DFT (r2SCAN) gives tetragonal SnY5Si2 (#140) a relative change in magnetic moment per unit volumetric strain, (dM/M)/(dV/V) of -0.43 and a bulk modulus of elasticity of 65.4 GPa.
DFT (r2SCAN) predicts that orthorhombic RhFeV6 (#65) has a relative change in magnetic moment per unit volumetric strain, (dM/M)/(dV/V) of 7.29 and a bulk modulus of elasticity of 172 GPa.
DFT (r2SCAN) predicts that monoclinic Al2Y6La (#12) has a relative change in magnetic moment per unit volumetric strain, (dM/M)/(dV/V) of -0.08 and a bulk modulus of elasticity of 44.8 GPa.
r2SCAN+rVV10 predicts that tetragonal Bi2InBa7O2 (#139) has a relative change in magnetic moment per unit volumetric strain, (dM/M)/(dV/V) of 0.82 and a bulk modulus of elasticity of 35.6 GPa.
DFT (r2SCAN) gives monoclinic Ta2FeSe4 (#12) a relative change in magnetic moment per unit volumetric strain, (dM/M)/(dV/V) of 0.28 and a bulk modulus of elasticity of 83.8 GPa.
DFT (r2SCAN) predicts that tetragonal Sn2CuNi9 (#123) has a relative change in magnetic moment per unit volumetric strain, (dM/M)/(dV/V) of 1.52 and a bulk modulus of elasticity of 190 GPa.
DFT (r2SCAN) predicts that monoclinic Ni5Co (#12) has a relative change in magnetic moment per unit volumetric strain, (dM/M)/(dV/V) of 0.65 and a bulk modulus of elasticity of 219 GPa.
DFT (r2SCAN) gives MgCo5Ga4 (P4/mmm) a relative change in magnetic moment per unit volumetric strain, (dM/M)/(dV/V) of 4.03 and a bulk modulus of elasticity of 129 GPa.
DFT (r2SCAN) gives tetragonal MgSc3 (#123) a relative change in magnetic moment per unit volumetric strain, (dM/M)/(dV/V) of 0.28 and a bulk modulus of elasticity of 52.2 GPa.
DFT (r2SCAN) predicts that monoclinic NiSr7 (#15) has a relative change in magnetic moment per unit volumetric strain, (dM/M)/(dV/V) of -0.88 and a bulk modulus of elasticity of 13.1 GPa.
DFT (r2SCAN) predicts that V2IrPd3 (Pmm2) has a relative change in magnetic moment per unit volumetric strain, (dM/M)/(dV/V) of 4.50 and a bulk modulus of elasticity of 202 GPa.
DFT (r2SCAN) gives tetragonal RuFeSi2 (#123) a relative change in magnetic moment per unit volumetric strain, (dM/M)/(dV/V) of 6.08 and a bulk modulus of elasticity of 263 GPa.
DFT (r2SCAN) gives tetragonal PbEu (#123) a relative change in magnetic moment per unit volumetric strain, (dM/M)/(dV/V) of 0.03 and a bulk modulus of elasticity of 38.5 GPa.
DFT (r2SCAN) gives C14 Fe2Sc (#194) a relative change in magnetic moment per unit volumetric strain, (dM/M)/(dV/V) of 0.95 and a bulk modulus of elasticity of 111 GPa.
DFT (r2SCAN) predicts that ZrMnAl (Imma) has a relative change in magnetic moment per unit volumetric strain, (dM/M)/(dV/V) of 1.17 and a bulk modulus of elasticity of 90.1 GPa.
DFT (r2SCAN) predicts that Mn6Ni16Si7 (Fm-3m) has a relative change in magnetic moment per unit volumetric strain, (dM/M)/(dV/V) of 0.67 and a bulk modulus of elasticity of 180 GPa.
DFT (r2SCAN) predicts that rhombohedral Al4PtRh2Co (#166) has a relative change in magnetic moment per unit volumetric strain, (dM/M)/(dV/V) of 1.15 and a bulk modulus of elasticity of 196 GPa.
DFT (r2SCAN) predicts that cubic CdPr (#221) (remark: 4f moments left out) has a relative change in magnetic moment per unit volumetric strain, (dM/M)/(dV/V) of 0.30 and a bulk modulus of elasticity of 50.4 GPa.
DFT (r2SCAN) gives cubic In2Ba6O (#225) a relative change in magnetic moment per unit volumetric strain, (dM/M)/(dV/V) of 0.86 and a bulk modulus of elasticity of 21.3 GPa.
DFT (r2SCAN) predicts that cubic SnInTi6 (#200) has a relative change in magnetic moment per unit volumetric strain, (dM/M)/(dV/V) of 0.19 and a bulk modulus of elasticity of 112 GPa.
DFT (r2SCAN) gives Nb6MnRu (I4/mmm) a relative change in magnetic moment per unit volumetric strain, (dM/M)/(dV/V) of 2.60 and a bulk modulus of elasticity of 173 GPa.
DFT (r2SCAN) predicts that monoclinic Sn2AuBa8 (#12) has a relative change in magnetic moment per unit volumetric strain, (dM/M)/(dV/V) of 1.42 and a bulk modulus of elasticity of 15.7 GPa.
DFT (r2SCAN) gives cubic Mn2VNb (#225) a relative change in magnetic moment per unit volumetric strain, (dM/M)/(dV/V) of 2.33 and a bulk modulus of elasticity of 96.8 GPa.
DFT (r2SCAN) gives Y5ScAg4 (P4/mmm) a relative change in magnetic moment per unit volumetric strain, (dM/M)/(dV/V) of -0.04 and a bulk modulus of elasticity of 64.0 GPa.